Relaxed structures from a DFT study of these cases:
- Si(NCO)4 adsorbed on a full inhibitor layer of aniline (bound by aniline → C6H6N* + ½ H2; 5.4 per nm²) on bare Cu(111)
- the reaction [C6H6N]* + Si(NCO)4 → NCO* + [C6H6N]Si(NCO)3 at a full inhibitor layer of aniline (bound by aniline → C6H6N* + ½ H2; 5.4 per nm²) on bare Cu(111)
- the reaction Si(NCO)4 → Si(NCO)3* + NCO* at a full inhibitor layer of aniline (bound by aniline → C6H6N* + ½ H2; 5.4 per nm²) on bare Cu(111)
- Si(NCO)4 adsorbed on a full inhibitor layer of aniline (bound by aniline → C6H6N* + ½ H2; 5.4 per nm²), less one molecule per cell, on bare Cu(111)
- the reaction [C6H6N]* + Si(NCO)4 → NCO* + [C6H6N]Si(NCO)3 at a full inhibitor layer of aniline (bound by aniline → C6H6N* + ½ H2; 5.4 per nm²), less one molecule per cell, on bare Cu(111)
- the reaction Si(NCO)4 → Si(NCO)3* + NCO* at a full inhibitor layer of aniline (bound by aniline → C6H6N* + ½ H2; 5.4 per nm²), less one molecule per cell, on bare Cu(111)

They can include metastable forms and reference structures, such as a clean host or a free molecule. Learned potentials proposed many of the starting structures, and made any amorphous part.

A slab (C52Cu108H48N12O4Si), relaxed in r2SCAN+rVV10 with the first 54 atoms held:
225
Lattice="13.0813 0 0 -6.5407 11.3288 0 0 0 32.5" pbc="T T F"
Cu 2.907 0 6
Cu 7.267 0 6
Cu 11.628 0 6
Cu 0.727 1.259 6
Cu 5.087 1.259 6
Cu 9.448 1.259 6
Cu -1.454 2.518 6
Cu 2.907 2.518 6
Cu 7.267 2.518 6
Cu 0.727 3.776 6
Cu 5.087 3.776 6
Cu 9.448 3.776 6
Cu -1.454 5.035 6
Cu 2.907 5.035 6
Cu 7.267 5.035 6
Cu -3.634 6.294 6
Cu 0.727 6.294 6
Cu 5.087 6.294 6
Cu -1.454 7.553 6
Cu 2.907 7.553 6
Cu 7.267 7.553 6
Cu -3.634 8.811 6
Cu 0.727 8.811 6
Cu 5.087 8.811 6
Cu -5.814 10.07 6
Cu -1.453 10.07 6
Cu 2.907 10.07 6
Cu 1.454 0 8.056
Cu 5.814 0 8.056
Cu 10.174 0 8.056
Cu -0.727 1.259 8.056
Cu 3.634 1.259 8.056
Cu 7.994 1.259 8.056
Cu 1.454 2.518 8.056
Cu 5.814 2.518 8.056
Cu 10.174 2.518 8.056
Cu -0.727 3.776 8.056
Cu 3.634 3.776 8.056
Cu 7.994 3.776 8.056
Cu -2.907 5.035 8.056
Cu 1.454 5.035 8.056
Cu 5.814 5.035 8.056
Cu -0.727 6.294 8.056
Cu 3.634 6.294 8.056
Cu 7.994 6.294 8.056
Cu -2.907 7.553 8.056
Cu 1.454 7.553 8.056
Cu 5.814 7.553 8.056
Cu -5.087 8.811 8.056
Cu -0.727 8.811 8.056
Cu 3.634 8.811 8.056
Cu -2.907 10.07 8.056
Cu 1.454 10.07 8.056
Cu 5.814 10.07 8.056
Cu 8.682 0.004 10.064
Cu 6.528 1.211 10.089
Cu 2.172 1.283 10.14
Cu 10.898 1.257 10.098
Cu 4.347 2.503 10.086
Cu 8.715 2.522 10.084
Cu 10.894 3.747 10.089
Cu 2.183 3.781 10.11
Cu 6.489 3.75 10.094
Cu 0.016 5.045 10.077
Cu 4.326 5.007 10.135
Cu 8.744 4.997 10.13
Cu -2.226 6.278 10.096
Cu 2.192 6.319 10.122
Cu 6.56 6.274 10.089
Cu 0.024 7.547 10.132
Cu 4.369 7.541 10.079
Cu -2.193 8.791 10.07
Cu 2.172 8.801 10.079
Cu -0.039 10.046 10.131
Cu 4.386 10.04 10.064
Cu -4.352 10.055 10.113
Cu -6.518 11.32 10.096
Cu -2.229 11.306 10.125
Cu -0.022 2.475 10.158
Cu 8.72 7.543 10.154
Cu 6.539 8.745 10.167
Cu -1.432 5.038 12.023
Cu -1.443 7.499 12.041
Cu 2.918 10.159 11.978
Cu 11.632 0.007 12.062
Cu 5.084 1.216 12.059
Cu 9.417 1.226 12.084
Cu 7.253 2.448 12.063
Cu 0.715 3.761 12.071
Cu 7.254 4.926 12.055
Cu 5.122 6.25 12.054
Cu 3.025 7.664 12.131
Cu -1.554 10.028 12.15
Cu 7.262 10.013 12.073
Cu 2.825 0.076 12.199
Cu -1.452 2.531 12.234
Cu 2.957 2.611 12.171
Cu 5.111 3.743 12.244
Cu 9.428 3.662 12.232
Cu 2.846 5.166 12.184
Cu 9.436 6.208 12.245
Cu 0.703 6.303 12.24
Cu -3.617 8.784 12.171
Cu 0.789 8.803 12.179
Cu 5.153 8.818 12.231
Cu 0.679 11.312 12.234
Cu 0.691 1.24 12.28
Cu 7.278 7.431 12.3
N 3.949 3.324 13.828
N 10.757 3.308 13.845
N 1.885 5.994 13.825
N 3.892 8.602 13.773
N -2.619 9.361 13.832
N 0.551 10.07 13.765
N 1.819 0.746 13.88
H 7.3 4.214 13.949
N 8.376 6.733 13.898
H -2.338 4.312 14.037
H -1.499 6.865 14.007
H 3.409 9.48 13.976
H -0.356 9.644 13.96
H 3.496 4.197 14.096
H 2.325 6.884 14.055
H 7.142 9.649 14.079
H 5.145 0.896 14.18
H 2.273 1.606 14.18
H 0.713 3.587 14.243
H -3.058 10.219 14.16
H 5.109 6.24 14.33
H -4.297 7.595 14.256
H 11.594 0.781 14.365
H 8.336 0.982 14.577
C 7.601 4.623 14.921
C 1.513 0.034 15.048
C 4.319 2.708 15.033
C 8.145 5.909 15.013
C -1.681 7.369 14.962
C 4.29 8.116 15.028
C -2.256 8.645 14.989
C -5.632 10.102 15.029
C 1.084 10.336 15.044
C 4.921 1.448 15.097
C 10.893 2.687 15.097
C 0.965 4.146 15.149
C 1.552 5.41 15.054
C 11.367 1.379 15.249
C 4.891 6.868 15.198
C 8.21 0.235 15.358
H 0.436 8.449 15.833
H 6.992 2.834 15.916
C 7.412 3.824 16.037
H 3.612 9.881 16.047
H -0.907 5.714 16.071
C -1.345 6.701 16.13
H 6.775 8.408 16.133
C 0.878 9.407 16.072
C 4.058 3.37 16.243
H 3.585 4.342 16.22
H 10.244 4.434 16.161
C 1.838 6.094 16.247
H 2.291 7.076 16.199
C 4.051 8.899 16.167
C -2.488 9.213 16.25
C 7.224 9.389 16.194
C 1.853 0.564 16.304
C 5.252 0.884 16.319
C 10.628 3.426 16.26
C 8.481 6.361 16.3
H -2.953 10.187 16.307
H 2.329 1.534 16.357
H 0.244 2.607 16.432
C 0.691 3.587 16.386
H -4.174 7.348 16.415
H -0.825 11.239 16.351
C 11.61 0.858 16.511
C 5.206 6.411 16.469
H 5.667 5.442 16.579
H 5.464 11.184 16.599
C 8.516 0.545 16.675
H 8.918 1.521 16.903
C 7.739 4.296 17.304
C 8.274 5.573 17.422
C -1.562 7.289 17.372
C 4.36 8.432 17.434
C -2.141 8.55 17.416
C 1.202 9.714 17.382
C -5.52 9.929 17.431
C 5 1.556 17.509
C 4.403 2.809 17.461
C 10.874 2.903 17.518
C 1.556 5.532 17.481
C -4.947 11.194 17.474
C 0.982 4.27 17.563
C 4.935 7.178 17.596
C 11.38 1.615 17.656
C 1.744 10.957 17.694
H 7.58 3.669 18.173
H 1.034 8.968 18.152
H -1.286 6.764 18.278
H 4.155 9.066 18.29
H 7.37 9.366 18.338
H 1.854 0.322 18.422
H 5.28 1.095 18.447
H 4.201 3.367 18.37
H 10.671 3.511 18.392
H 8.548 5.968 18.395
H 1.79 6.093 18.38
H -2.347 9.033 18.367
H 0.757 3.815 18.52
H 11.591 1.203 18.635
H 5.187 6.802 18.58
H 2.005 11.208 18.717
O 1.939 2.094 20.349
O 9.162 2.26 20.278
O -0.264 8.492 20.413
C 8.049 2.031 20.528
C -0.588 9.602 20.535
N -0.965 10.74 20.619
C 3.045 1.902 20.657
N 6.887 1.852 20.771
N 4.189 1.761 20.989
Si 5.602 0.93 21.351
N 5.744 0.718 23.021
C 5.763 1.148 24.144
O 5.793 1.503 25.25

A slab (C52Cu108H48N12O4Si), relaxed in r2SCAN+rVV10 with the first 54 atoms held:
225
Lattice="13.0813 0 0 -6.5407 11.3288 0 0 0 32.5" pbc="T T F"
Cu 2.907 0 6
Cu 7.267 0 6
Cu 11.628 0 6
Cu 0.727 1.259 6
Cu 5.087 1.259 6
Cu 9.448 1.259 6
Cu -1.454 2.518 6
Cu 2.907 2.518 6
Cu 7.267 2.518 6
Cu 0.727 3.776 6
Cu 5.087 3.776 6
Cu 9.448 3.776 6
Cu -1.454 5.035 6
Cu 2.907 5.035 6
Cu 7.267 5.035 6
Cu -3.634 6.294 6
Cu 0.727 6.294 6
Cu 5.087 6.294 6
Cu -1.454 7.553 6
Cu 2.907 7.553 6
Cu 7.267 7.553 6
Cu -3.634 8.811 6
Cu 0.727 8.811 6
Cu 5.087 8.811 6
Cu -5.814 10.07 6
Cu -1.453 10.07 6
Cu 2.907 10.07 6
Cu 1.454 0 8.056
Cu 5.814 0 8.056
Cu 10.174 0 8.056
Cu -0.727 1.259 8.056
Cu 3.634 1.259 8.056
Cu 7.994 1.259 8.056
Cu 1.454 2.518 8.056
Cu 5.814 2.518 8.056
Cu 10.174 2.518 8.056
Cu -0.727 3.776 8.056
Cu 3.634 3.776 8.056
Cu 7.994 3.776 8.056
Cu -2.907 5.035 8.056
Cu 1.454 5.035 8.056
Cu 5.814 5.035 8.056
Cu -0.727 6.294 8.056
Cu 3.634 6.294 8.056
Cu 7.994 6.294 8.056
Cu -2.907 7.553 8.056
Cu 1.454 7.553 8.056
Cu 5.814 7.553 8.056
Cu -5.087 8.811 8.056
Cu -0.727 8.811 8.056
Cu 3.634 8.811 8.056
Cu -2.907 10.07 8.056
Cu 1.454 10.07 8.056
Cu 5.814 10.07 8.056
Cu 8.681 0.002 10.059
Cu 6.529 1.21 10.083
Cu 2.171 1.281 10.136
Cu 10.897 1.253 10.094
Cu 4.345 2.501 10.08
Cu 8.715 2.521 10.082
Cu 6.488 3.749 10.09
Cu 10.892 3.744 10.087
Cu 2.182 3.778 10.105
Cu 0.014 5.043 10.073
Cu 4.324 5.005 10.129
Cu 8.744 4.993 10.129
Cu -2.228 6.275 10.091
Cu 2.19 6.317 10.117
Cu 6.56 6.27 10.085
Cu 0.023 7.544 10.128
Cu 4.367 7.539 10.074
Cu -2.195 8.788 10.065
Cu 2.169 8.799 10.077
Cu -0.041 10.042 10.125
Cu 4.386 10.037 10.061
Cu -4.353 10.052 10.11
Cu -6.52 11.317 10.093
Cu -2.231 11.304 10.117
Cu -0.025 2.471 10.152
Cu 8.719 7.539 10.151
Cu 6.538 8.741 10.16
Cu 5.082 1.216 12.048
Cu -1.433 5.039 12.018
Cu 5.121 6.249 12.043
Cu -1.446 7.497 12.034
Cu 2.917 10.159 11.974
Cu 11.631 0.007 12.059
Cu 9.414 1.223 12.076
Cu 7.253 2.447 12.059
Cu 0.713 3.76 12.058
Cu 7.254 4.924 12.053
Cu 3.022 7.663 12.123
Cu -1.561 10.029 12.137
Cu 7.26 10.011 12.064
Cu 2.821 0.078 12.194
Cu -1.455 2.531 12.233
Cu 2.959 2.612 12.165
Cu 5.113 3.741 12.235
Cu 9.429 3.661 12.237
Cu 2.842 5.165 12.178
Cu 9.432 6.208 12.243
Cu 0.701 6.304 12.234
Cu -3.62 8.782 12.166
Cu 0.783 8.803 12.18
Cu 5.152 8.817 12.224
Cu 0.675 11.311 12.221
Cu 0.69 1.241 12.273
Cu 7.276 7.429 12.296
N 3.961 3.329 13.821
N 10.752 3.316 13.848
N 1.884 6.001 13.819
N 3.888 8.604 13.759
N -2.626 9.364 13.825
N 0.531 10.077 13.754
N 1.82 0.757 13.875
N 8.373 6.736 13.9
H 7.291 4.221 13.966
H -2.329 4.32 14.041
H -1.516 6.863 14.009
H 2.327 6.89 14.048
H 3.401 9.481 13.96
H -0.381 9.665 13.955
H 3.505 4.201 14.083
H 7.14 9.66 14.089
H 5.188 0.914 14.21
H 2.275 1.618 14.171
H 0.707 3.598 14.243
H -3.064 10.224 14.152
H 5.105 6.243 14.34
H -4.298 7.599 14.253
H 11.583 0.788 14.367
H 8.317 0.992 14.552
C 7.596 4.632 14.934
C 1.515 0.05 15.047
C 4.328 2.724 15.034
C 1.549 5.421 15.049
C 8.142 5.918 15.019
C -1.688 7.375 14.961
C 4.29 8.129 15.018
C -2.258 8.654 14.984
C -5.631 10.118 15.035
C 1.072 10.345 15.029
C 4.941 1.47 15.118
C 10.886 2.695 15.101
C 0.959 4.16 15.147
C 4.89 6.882 15.2
C 8.201 0.244 15.335
C 11.361 1.386 15.251
H 0.43 8.461 15.825
H 6.996 2.845 15.939
H 3.61 9.903 16.015
C 7.414 3.836 16.054
H -0.91 5.727 16.078
C -1.345 6.715 16.132
C 4.051 8.924 16.148
C 0.876 9.418 16.06
C 4.046 3.395 16.234
H 3.569 4.364 16.195
H 10.242 4.441 16.168
C 1.837 6.108 16.241
H 2.293 7.088 16.191
H 6.779 8.432 16.154
C -2.477 9.233 16.242
C 7.229 9.413 16.206
C 1.861 0.586 16.299
H 2.339 1.555 16.343
C 10.626 3.433 16.265
C 8.48 6.376 16.303
H -2.933 10.211 16.293
C 5.256 0.919 16.353
H 0.239 2.623 16.432
C 0.686 3.603 16.384
H -4.174 7.363 16.413
H -0.811 11.279 16.398
C 11.61 0.865 16.511
C 5.204 6.439 16.476
C 8.524 0.554 16.648
H 5.662 5.47 16.599
H 5.467 11.193 16.598
H 8.926 1.531 16.872
C 7.75 4.311 17.318
C 8.281 5.591 17.43
C -1.55 7.315 17.371
C 4.361 8.472 17.419
C -2.123 8.579 17.412
C 1.219 9.724 17.365
C -5.507 9.958 17.44
C 4.971 1.594 17.534
C 4.366 2.843 17.462
C 10.884 2.911 17.522
C 1.557 5.547 17.477
C -4.931 11.222 17.474
C 0.98 4.286 17.56
C 4.934 7.219 17.596
C 11.392 1.623 17.657
C 1.767 10.966 17.67
H 1.058 8.981 18.138
H 7.611 3.678 18.186
H -1.268 6.798 18.28
H 4.156 9.113 18.269
H 7.389 9.399 18.349
H 1.888 0.349 18.418
H 4.12 3.399 18.361
H 10.704 3.532 18.393
H 8.557 5.992 18.399
H 1.798 6.107 18.374
H -2.305 9.07 18.362
H 5.22 1.147 18.488
H 0.752 3.835 18.519
H 11.632 1.216 18.632
H 5.183 6.852 18.583
H 2.038 11.223 18.687
O 5.567 5.157 20.36
O -0.282 9.183 20.398
C 5.875 4.044 20.505
N 8.677 1.78 20.632
N 6.139 2.879 20.628
C -0.174 10.33 20.566
N 6.421 0.189 20.724
C 9.812 2.134 20.81
O 10.923 2.457 20.929
Si 7.105 1.639 21.231
N 7.164 1.707 22.919
C 6.642 1.591 23.995
O 6.194 1.494 25.064

A slab (C48Cu108H48N8), relaxed in r2SCAN+rVV10 with the first 54 atoms held:
212
Lattice="13.0813 0 0 -6.5407 11.3288 0 0 0 27.5" pbc="T T F"
Cu 2.907 0 6
Cu 7.267 0 6
Cu 11.628 0 6
Cu 0.727 1.259 6
Cu 5.087 1.259 6
Cu 9.448 1.259 6
Cu -1.454 2.518 6
Cu 2.907 2.518 6
Cu 7.267 2.518 6
Cu 0.727 3.776 6
Cu 5.087 3.776 6
Cu 9.448 3.776 6
Cu -1.454 5.035 6
Cu 2.907 5.035 6
Cu 7.267 5.035 6
Cu -3.634 6.294 6
Cu 0.727 6.294 6
Cu 5.087 6.294 6
Cu -1.454 7.553 6
Cu 2.907 7.553 6
Cu 7.267 7.553 6
Cu -3.634 8.811 6
Cu 0.727 8.811 6
Cu 5.087 8.811 6
Cu -5.814 10.07 6
Cu -1.453 10.07 6
Cu 2.907 10.07 6
Cu 1.454 0 8.055
Cu 5.814 0 8.055
Cu 10.174 0 8.055
Cu -0.727 1.259 8.055
Cu 3.634 1.259 8.055
Cu 7.994 1.259 8.055
Cu 1.454 2.518 8.055
Cu 5.814 2.518 8.055
Cu 10.174 2.518 8.055
Cu -0.727 3.776 8.055
Cu 3.634 3.776 8.055
Cu 7.994 3.776 8.055
Cu -2.907 5.035 8.055
Cu 1.454 5.035 8.055
Cu 5.814 5.035 8.055
Cu -0.727 6.294 8.055
Cu 3.634 6.294 8.055
Cu 7.994 6.294 8.055
Cu -2.907 7.553 8.055
Cu 1.454 7.553 8.055
Cu 5.814 7.553 8.055
Cu -5.087 8.811 8.055
Cu -0.727 8.811 8.055
Cu 3.634 8.811 8.055
Cu -2.907 10.07 8.055
Cu 1.454 10.07 8.055
Cu 5.814 10.07 8.055
Cu 8.698 0.04 10.119
Cu 6.522 1.206 10.083
Cu 10.884 1.248 10.118
Cu 4.348 2.483 10.083
Cu 8.727 2.503 10.066
Cu -2.146 3.747 10.068
Cu 6.491 3.749 10.081
Cu 2.179 3.767 10.11
Cu 0.014 5.043 10.094
Cu 4.316 4.999 10.129
Cu 8.721 5.044 10.06
Cu -2.219 6.289 10.116
Cu 2.179 6.313 10.13
Cu 6.536 6.286 10.082
Cu 0.019 7.539 10.144
Cu 4.35 7.541 10.077
Cu 8.708 7.538 10.115
Cu -2.153 8.806 10.079
Cu 2.159 8.802 10.092
Cu 4.377 10.04 10.066
Cu -4.349 10.075 10.084
Cu -0.02 10.051 10.113
Cu -6.523 11.314 10.095
Cu 2.184 1.263 10.158
Cu -0.017 2.452 10.174
Cu 6.532 8.748 10.158
Cu -2.211 11.274 10.171
Cu 7.282 2.458 12.034
Cu 9.44 3.821 11.971
Cu 7.248 4.951 12.021
Cu 5.099 6.241 12.046
Cu -3.576 8.833 12.017
Cu 2.927 10.16 11.99
Cu 5.103 1.211 12.059
Cu 0.693 3.739 12.073
Cu -1.462 5.032 12.077
Cu -1.462 7.531 12.075
Cu 2.993 7.646 12.137
Cu 7.292 9.983 12.068
Cu 5.122 11.291 12.061
Cu 7.248 0 12.21
Cu 2.952 2.564 12.158
Cu 5.112 3.734 12.215
Cu 2.814 5.138 12.179
Cu 0.746 8.808 12.176
Cu 5.146 8.793 12.221
Cu -3.669 11.327 12.241
Cu 0.71 1.199 12.298
Cu 9.472 1.263 12.293
Cu -1.452 2.521 12.254
Cu 0.675 6.303 12.277
Cu 9.446 6.274 12.269
Cu 7.278 7.428 12.296
N 0.312 10.065 13.665
N 10.323 2.333 13.793
N 3.947 3.266 13.784
N 3.907 8.481 13.777
H -0.662 9.791 13.794
N 1.846 0.67 13.885
H 9.77 3.181 13.945
H 7.206 4.173 13.853
N 1.858 5.915 13.856
N 8.312 6.679 13.924
H -2.395 8.159 14.012
H 3.433 9.356 14.007
H 7.163 9.57 14.022
H 4.976 0.749 14.107
H 3.505 4.138 14.07
H 2.319 6.785 14.114
H 2.265 1.54 14.208
H 0.588 3.541 14.155
H 5.131 6.088 14.267
H 8.679 7.535 14.333
H -1.5 5.886 14.52
H 11.558 0.051 14.566
H 8.095 0.824 14.724
C 7.596 4.495 14.827
C 0.928 10.106 14.937
C 4.857 1.338 15.022
C 4.325 2.629 14.972
C 8.148 5.774 14.983
C -2.126 7.889 15.044
C 4.347 7.967 15.005
C -5.529 9.959 14.97
C -4.929 11.221 15.025
C 10.78 1.997 15.077
C 0.924 4.012 15.085
C 1.55 5.26 15.054
C 4.949 6.715 15.145
C -1.621 6.621 15.312
C 11.389 0.774 15.366
H 0.514 8.059 15.436
C 1.508 11.306 15.403
H 6.992 2.647 15.716
C 0.906 9.005 15.79
H -2.735 9.798 15.799
C 7.439 3.617 15.891
H 10.176 3.889 15.901
H 6.935 8.204 16.01
C -2.322 8.825 16.04
C 10.595 2.915 16.123
C 7.396 9.177 16.102
H 3.726 9.721 16.056
C 5.193 0.767 16.238
C 4.13 3.299 16.186
H 3.692 4.285 16.167
C 4.158 8.735 16.161
C 1.991 0.362 16.293
H 0.256 2.369 16.258
C 0.72 3.343 16.278
C 1.919 5.831 16.284
C 8.54 6.123 16.29
H 2.425 6.788 16.286
H -0.972 11.081 16.252
H 2.433 1.346 16.381
C 5.319 6.251 16.399
H 5.782 5.282 16.486
H 8.982 7.094 16.469
C -1.312 6.303 16.631
C 8.452 0.116 16.713
C 11.751 0.467 16.67
H -0.952 5.312 16.871
H 5.68 10.845 16.873
H 8.853 1.063 17.05
C 1.36 9.115 17.117
C 7.814 3.995 17.174
C -5.275 9.642 17.346
C 5.031 1.458 17.433
C 10.94 2.593 17.424
C 4.487 2.734 17.396
C 8.368 5.256 17.358
C 4.521 8.265 17.411
C -1.933 8.544 17.373
C -4.731 10.919 17.43
C 1.105 3.91 17.489
C 1.695 5.168 17.481
C 5.099 7.009 17.543
C -1.457 7.241 17.638
C 1.82 10.364 17.617
C 11.513 1.358 17.711
H 1.467 8.21 17.707
H 7.679 3.313 18.006
H -2.501 10.279 18.097
H 10.772 3.322 18.209
H 7.691 9.024 18.228
Cu -0.127 9.987 18.178
H 4.33 3.298 18.309
H 8.685 5.581 18.343
H 4.364 8.895 18.28
H 5.303 0.994 18.376
H 0.939 3.374 18.416
H 2.006 5.636 18.409
N -1.925 9.492 18.386
H -4.435 11.325 18.393
H 5.4 6.629 18.512
H 2.32 10.427 18.578
H 11.8 1.099 18.724
H -1.188 6.998 18.661

A slab (C52Cu108H48N12O4Si), relaxed in r2SCAN+rVV10 with the first 54 atoms held:
225
Lattice="13.0813 0 0 -6.5407 11.3288 0 0 0 32.5" pbc="T T F"
Cu 2.907 0 6
Cu 7.267 0 6
Cu 11.628 0 6
Cu 0.727 1.259 6
Cu 5.087 1.259 6
Cu 9.448 1.259 6
Cu -1.454 2.518 6
Cu 2.907 2.518 6
Cu 7.267 2.518 6
Cu 0.727 3.776 6
Cu 5.087 3.776 6
Cu 9.448 3.776 6
Cu -1.454 5.035 6
Cu 2.907 5.035 6
Cu 7.267 5.035 6
Cu -3.634 6.294 6
Cu 0.727 6.294 6
Cu 5.087 6.294 6
Cu -1.454 7.553 6
Cu 2.907 7.553 6
Cu 7.267 7.553 6
Cu -3.634 8.811 6
Cu 0.727 8.811 6
Cu 5.087 8.811 6
Cu -5.814 10.07 6
Cu -1.453 10.07 6
Cu 2.907 10.07 6
Cu 1.454 0 8.056
Cu 5.814 0 8.056
Cu 10.174 0 8.056
Cu -0.727 1.259 8.056
Cu 3.634 1.259 8.056
Cu 7.994 1.259 8.056
Cu 1.454 2.518 8.056
Cu 5.814 2.518 8.056
Cu 10.174 2.518 8.056
Cu -0.727 3.776 8.056
Cu 3.634 3.776 8.056
Cu 7.994 3.776 8.056
Cu -2.907 5.035 8.056
Cu 1.454 5.035 8.056
Cu 5.814 5.035 8.056
Cu -0.727 6.294 8.056
Cu 3.634 6.294 8.056
Cu 7.994 6.294 8.056
Cu -2.907 7.553 8.056
Cu 1.454 7.553 8.056
Cu 5.814 7.553 8.056
Cu -5.087 8.811 8.056
Cu -0.727 8.811 8.056
Cu 3.634 8.811 8.056
Cu -2.907 10.07 8.056
Cu 1.454 10.07 8.056
Cu 5.814 10.07 8.056
Cu 8.686 0.013 10.062
Cu 6.518 1.217 10.074
Cu 10.902 1.257 10.094
Cu 4.349 2.49 10.084
Cu 8.718 2.524 10.077
Cu 2.18 3.774 10.109
Cu 6.489 3.758 10.089
Cu 10.905 3.752 10.094
Cu 0.013 5.04 10.082
Cu 4.317 5.007 10.134
Cu 8.751 5.003 10.141
Cu -2.221 6.29 10.105
Cu 2.179 6.316 10.127
Cu 6.553 6.276 10.092
Cu 0.015 7.54 10.138
Cu 4.356 7.541 10.078
Cu 8.71 7.523 10.114
Cu -2.16 8.808 10.074
Cu 2.154 8.8 10.09
Cu -0.029 10.047 10.101
Cu 4.382 10.038 10.062
Cu -4.35 10.075 10.082
Cu -6.521 11.316 10.096
Cu 2.187 1.267 10.157
Cu -0.011 2.464 10.162
Cu 6.538 8.746 10.16
Cu -2.212 11.279 10.169
Cu 7.255 2.458 12.048
Cu -1.447 5.062 12.039
Cu -3.586 8.833 12.011
Cu 2.911 10.164 11.975
Cu 5.085 1.222 12.06
Cu 9.43 1.236 12.085
Cu 0.707 3.759 12.073
Cu 7.257 4.938 12.054
Cu 5.107 6.253 12.053
Cu -1.479 7.537 12.064
Cu 2.992 7.666 12.129
Cu 7.285 10 12.067
Cu 5.102 11.327 12.059
Cu 7.225 0.006 12.157
Cu -1.437 2.525 12.225
Cu 2.95 2.582 12.158
Cu 9.434 3.678 12.212
Cu 5.108 3.75 12.225
Cu 2.809 5.167 12.185
Cu 0.717 8.82 12.18
Cu 5.15 8.815 12.217
Cu -3.665 11.325 12.238
Cu 0.723 1.216 12.288
Cu 0.668 6.325 12.265
Cu 9.445 6.254 12.28
Cu 7.284 7.435 12.3
N 0.232 10.113 13.612
N 3.879 8.558 13.749
H -0.758 9.902 13.724
N 3.926 3.325 13.783
N 1.882 0.693 13.875
N 10.746 3.184 13.85
H 7.292 4.197 13.923
N 1.821 5.971 13.858
N 8.342 6.719 13.934
H 3.468 4.199 14.041
H 3.411 9.44 13.965
H 7.237 9.583 14.04
H -2.395 4.182 14.058
H 2.28 6.85 14.09
H -2.435 8.371 14.098
H 5.072 0.875 14.212
H 2.318 1.56 14.182
H 11.661 0.678 14.339
H 0.575 3.595 14.262
H 5.095 6.175 14.293
H -4.375 7.588 14.317
H 8.011 0.941 14.545
H -1.536 6.108 14.562
C 7.596 4.577 14.906
C 0.827 10.243 14.896
C 4.283 2.731 15.002
C 8.128 5.865 15.032
C 4.295 8.06 14.995
C -5.537 10.025 14.996
C -4.941 11.288 15.031
C 4.861 1.465 15.108
C 10.875 2.545 15.09
C 1.498 5.372 15.082
C -2.166 8.086 15.12
C 11.387 1.249 15.228
C 0.887 4.118 15.171
C 4.895 6.811 15.16
C 7.974 0.133 15.273
C -1.673 6.815 15.376
H 0.364 8.259 15.546
H 6.987 2.758 15.844
C 0.77 9.22 15.832
H -2.726 9.995 15.93
C 7.406 3.743 15.998
H 3.645 9.828 16.004
H 3.57 4.414 16.115
H 6.828 8.334 16.078
C 4.08 8.845 16.134
C -2.322 9.011 16.137
C 4.021 3.436 16.184
H 10.164 4.255 16.171
H 2.329 6.984 16.24
C 7.296 9.305 16.151
C 1.922 0.481 16.296
C 10.57 3.255 16.262
C 1.848 6.015 16.284
C 8.458 6.276 16.338
C 5.163 0.944 16.359
H 2.369 1.464 16.364
H 0.224 2.539 16.438
C 0.681 3.516 16.401
C 5.238 6.364 16.427
H -0.922 11.291 16.413
C 8.455 0.335 16.545
C 11.622 0.713 16.486
H 5.701 5.396 16.536
H 8.875 7.261 16.494
H 5.515 11.056 16.564
C -1.352 6.463 16.679
H 8.9 1.286 16.803
H -0.986 5.469 16.896
C 1.246 9.407 17.146
C 7.725 4.173 17.282
C 4.333 2.919 17.424
C 8.253 5.449 17.434
C 4.417 8.39 17.398
C -1.939 8.669 17.434
C -5.459 9.832 17.397
C 4.908 1.659 17.523
C 10.793 2.711 17.517
C 1.637 5.409 17.512
C 1.849 10.641 17.517
C -4.884 11.097 17.456
C 11.335 1.436 17.64
C 1.059 4.147 17.582
C 4.995 7.137 17.556
C -1.475 7.384 17.707
H 1.363 8.528 17.776
H 7.579 3.525 18.138
H -2.457 10.488 18.107
H 4.13 3.501 18.316
H 4.241 9.026 18.259
H 7.384 9.276 18.295
H 1.885 0.224 18.415
H 10.538 3.288 18.399
H 8.524 5.808 18.421
H 1.945 5.925 18.416
N -1.928 9.68 18.439
Cu 0.046 10.47 18.447
H 2.45 10.731 18.417
H 5.186 1.262 18.492
H 0.898 3.658 18.536
H 5.278 6.773 18.536
H 11.534 1.01 18.617
H -1.182 7.108 18.715
N 6.596 0.23 20.016
Si -2.323 9.372 20.123
C 7.275 1.213 20.169
N -3.543 8.205 20.228
O 7.924 2.19 20.338
C 8.375 7.914 20.297
O 7.262 7.576 20.356
N -2.903 10.825 20.749
C 3.891 0.667 20.91
N -1.001 8.704 20.928
O 4.019 1.806 21.092
C 0.138 8.896 21.28
O 1.236 8.973 21.649
